Q: What does r2SCAN ΔSCF on r2SCAN+rVV10 geometries give for a Cl atom (bonded to Cl) of intact adsorbed Cl2 on bare (0001)-oriented β-Si₃N₄ surface (coverage 0.67 per nm²) (remark: its lab check passed, but had no case like this; the surface is metastable, as it has a lower form; at best metastable, as a reacted form is lower; less sure, as electrons probably drifted into a level that the hole pulls down)?
A: The binding energy Eb of the chlorine 2p3/2 level with respect to the vacuum level of the surface without adsorbates (calibrated to one measured line) is 204.39 eV.

Q: What does HSE06 ΔSCF on r2SCAN+rVV10 geometries give for a Cl atom (bonded to 2 Cu of the surface; one of 2 alike) of reacted Si2Cl6 (split into Cl4Si2 (on Cu and O) and 2 × Cl (on Cu)) on bare Cu₂O(111) surface (coverage 0.81 per nm²) (remark: its lab check passed, but had no case like this; another termination may be more stable; the surface is metastable, as it has a lower form; other products may be lower)?
A: The binding energy Eb of the chlorine 2p3/2 level with respect to the vacuum level of the surface without adsorbates (calibrated to one measured line) is 202.90 eV.

Q: What does r2SCAN ΔSCF on r2SCAN+rVV10 geometries give for a Cl atom (in Cl3Hf; bonded to Hf, and to W of the surface) of reacted HfCl4 (split into Cl3Hf (on O and W) and Cl (on W)) on W(110)-(2×1)-O (θ = 1/2, 3-fold hollow sites) (coverage 0.88 per nm²) (remark: its lab check passed, but had no case like this; other products may be lower)?
A: The EB(Cl 2p3/2) (EF = 0, calibrated to one experimental line) is 199.02 eV.

Q: What does RPBE ΔSCF on r2SCAN+rVV10 geometries give for a Cl atom (in Cl2Si; bonded to Si; one of 2 alike) of reacted Si2Cl6 (split into Cl3Si (on Pt), Cl2Si (on Pt) and Cl (on Pt)) on clean (111) surface of platinum (coverage 0.94 per nm²) (remark: its lab check passed, but had no case like this; other products may be lower)?
A: The EB(Cl 2p3/2) (EF = 0, calibrated to one experimental line) is 198.71 eV.

Q: What does r2SCAN ΔSCF on r2SCAN+rVV10 geometries give for a Cl atom (bonded to Hf of the surface) of reacted Cl2 (split into Cl (on Hf) and Cl (on O)) on bare monoclinic-phase HfO₂ (001) substrate (coverage 0.95 per nm²) (remark: its lab check passed, but had no case like this; the surface is metastable, as it has a lower form; other products may be lower)?
A: The binding energy Eb of the chlorine 2p3/2 level with respect to the vacuum level of the surface without adsorbates (calibrated to one measured line) is 204.07 eV.

Q: What does r2SCAN ΔSCF on r2SCAN+rVV10 geometries give for a Cl atom (bonded to 3 Co of the surface; one of 2 alike) of reacted SOCl2 (split into S (on Co), O (on Co) and 2 × Cl (on Co)) on clean (0001) surface of cobalt (coverage 1.19 per nm²) (remark: other products may be lower)?
A: The EB(Cl 2p3/2) (EF = 0, calibrated to one experimental line) is 198.60 eV.

Q: What does PBEsol ΔSCF on r2SCAN+rVV10 geometries give for a Cl atom (in BCl; bonded to B) of reacted BCl3 (split into BCl (on Ta) and 2 × Cl (on Ta)) on clean (110) surface of tantalum (coverage 0.81 per nm²) (remark: its lab check passed, but had no case like this; other products may be lower)?
A: The EB(Cl 2p3/2) (EF = 0, calibrated to one experimental line) is 198.56 eV.

Task: estimate the PBEsol ΔSCF on HSE06 geometries result for an added Cl atom (bonded to 1 Si at 2.07 Å; 1.5 Å into the amorphous SiO2 from the Si0.75Ge0.25/SiO2 interface at the channel's upper face) at a Si dangling bond (backed by two Si and one Ge) with added Cl (charge 0; 0.5 Å into the amorphous SiO2 from the Si0.75Ge0.25/SiO2 interface at the channel's upper face) in a stack of HfO₂/SiO₂ on strained Si₀.₇₅Ge₀.₂₅(001) with the in-plane lattice constant of Si (remark: atoms' shifts narrowly missed their lab check; one small model of the interface; the alloy is an ordered stand-in).
Answer: Cl 2p3/2 core-level energy below the Si₀.₇₅Ge₀.₂₅ valence band maximum, with one-point calibration to experiment 199.03 eV

Task: estimate the r2SCAN ΔSCF on r2SCAN+rVV10 geometries result for a Cl atom (bonded to Al) of intact adsorbed AlCl3 on bare GaN(101̄0) surface (coverage 1.01 per nm²) (remark: its lab check passed, but had no case like this; at best metastable, as a reacted form is lower).
Answer: binding energy Eb of the chlorine 2p3/2 level with respect to the vacuum level of the surface without adsorbates (calibrated to one measured line) 204.09 eV

Q: What does PBEsol ΔSCF on r2SCAN+rVV10 geometries give for a Cl atom (in Cl4Nb; bonded to Nb, and to Ir of the surface; Cl-Nb 2.52 Å, Cl-surface Ir 2.42 Å; one of 2 alike) of reacted NbCl5 (split into Cl4Nb (on Ir and O) and Cl (on Ir)) on Ir(111)-(2×2) with 0.25 ML of O in fcc sites (coverage 0.98 per nm²) (remark: its lab check passed, but had no case like this; other products may be lower)?
A: The EB(Cl 2p3/2) (EF = 0, calibrated to one experimental line) is 198.22 eV.

Q: What does r2SCAN ΔSCF on r2SCAN+rVV10 geometries give for a Cl atom (in Cl2S, which has no bond to the surface; bonded to S; one of 2 alike) of reacted SOCl2 (split into Cl2S (with no bond to the surface) and O (on Si)) on Si(100)-(2×1), with one OH and one H on each dimer, and every OH on the same side of the row (coverage 0.85 per nm²) (remark: its lab check passed, but had no case like this; the surface is metastable, as it has a lower form; other products may be lower; less sure, as electrons probably drifted into a level that the hole pulls down)?
A: The binding energy Eb of the chlorine 2p3/2 level with respect to the vacuum level of the surface without adsorbates (calibrated to one measured line) is 204.75 eV.